Computed values

NbTi$_{3}$C$_{2}$N$_{2}$ [Cmmm, orthorhombic], neutral N-on-C antisite defect, 32-atom supercell by DFT (r2SCAN) -> average outward breathing displacement of the defect's nearest neighbours 0.018 angstrom, largest displacement magnitude among host-lattice atoms 0.025 angstrom
Nb-W-Mo compound Nb$_{3}$WMo$_{4}$ [P4/mmm, tetragonal], neutral Nb monovacancy (site 1 of 2), 32-atom supercell by DFT (r2SCAN) -> average outward breathing displacement of the defect's nearest neighbours -0.022 angstrom, largest displacement magnitude among host-lattice atoms 0.025 angstrom
Ti4CSb2P [P-3m1], neutral C vacancy, 32-atom cell by DFT (r2SCAN) -> average outward breathing displacement of the defect's nearest neighbours 0.125 angstrom, largest displacement magnitude among host-lattice atoms 0.129 angstrom
beryllium cadmium zinc telluride (BeCd$_{2}$Zn$_{5}$Te$_{8}$) [R3m, rhombohedral], neutral Te monovacancy (site 3 of 8), 48-atom supercell by hybrid DFT (HSE06) -> average outward breathing displacement of the defect's nearest neighbours -0.088 angstrom, largest displacement magnitude among host-lattice atoms 0.957 angstrom
Pt-Cu-In compound Pt$_{2}$CuIn [I4/mmm, tetragonal], neutral In monovacancy, 32-atom supercell by DFT (r2SCAN) -> average outward breathing displacement of the defect's nearest neighbours -0.084 angstrom, largest displacement magnitude among host-lattice atoms 0.110 angstrom
Sc3SeS2 [Immm], neutral Sc vacancy (site 2 of 2), 30-atom cell by DFT (r2SCAN) -> average outward breathing displacement of the defect's nearest neighbours 0.023 angstrom, largest displacement magnitude among host-lattice atoms 0.091 angstrom
lanthanum rhodium aluminum germanide (La$_{3}$RhAl$_{3}$Ge$_{2}$) [P31m, trigonal], neutral Ge-on-Al antisite defect, 27-atom supercell by DFT (r2SCAN) -> average outward breathing displacement of the defect's nearest neighbours 0.157 angstrom, largest displacement magnitude among host-lattice atoms 0.235 angstrom
TaCo7 [Fm-3m], neutral Ta vacancy, 32-atom cell by DFT (r2SCAN) -> average outward breathing displacement of the defect's nearest neighbours -0.089 angstrom, largest displacement magnitude among host-lattice atoms 0.089 angstrom
Pt-Cu-Al compound Pt$_{3}$Cu$_{2}$Al$_{10}$ [C2/m, monoclinic], neutral Al monovacancy (site 2 of 5), 45-atom supercell by DFT (r2SCAN) -> average outward breathing displacement of the defect's nearest neighbours -0.023 angstrom, largest displacement magnitude among host-lattice atoms 0.054 angstrom
ScHfZr2N4 [P2/m], neutral Hf-on-Sc antisite, 32-atom cell by DFT (r2SCAN) -> average outward breathing displacement of the defect's nearest neighbours -0.016 angstrom, largest displacement magnitude among host-lattice atoms 0.034 angstrom
Hf$_{3}$SiO$_{8}$ [P$\bar{4}$3m, cubic], neutral O monovacancy (4-fold site), 48-atom supercell by hybrid DFT (HSE06) -> average outward breathing displacement of the defect's nearest neighbours -0.182 angstrom, largest displacement magnitude among host-lattice atoms 0.182 angstrom
Hf-Zr-Ni compound HfZrNi$_{4}$ [F$\bar{4}$3m, cubic], neutral Hf-on-Ni antisite defect, 24-atom supercell by DFT (r2SCAN) -> average outward breathing displacement of the defect's nearest neighbours 0.042 angstrom, largest displacement magnitude among host-lattice atoms 0.152 angstrom